Calculated properties

ordered In0.4Al0.6Sb0.4As0.6 [Cm, #8], tellurium on the antimony site (Te_{Sb}) (next to 1 Al and 3 In), 1 in every 6 substituted by revTPSS (remark: doubtful: it includes the strain energy of another functional's geometry) → substitution energy 0.0 eV